Computed values

A defect pair of substitutional Bi and substitutional C in germanium (Ge) (at the measured lattice, charge 0, spin 1/2, about C3v symmetry, nucleus: Ge with 4 Ge at 2.45 Å, 10.5 Å from the atom with the most spin, mean of 3 alike) was studied in HSE (remark: the isotropic part lacks core polarization), where its smallest-magnitude principal value of the ⁷³Ge hyperfine tensor equals -6.21 MHz, its intermediate-magnitude principal value of the ⁷³Ge hyperfine tensor equals -6.28 MHz and its largest-magnitude principal value of the ⁷³Ge hyperfine tensor equals -7.03 MHz.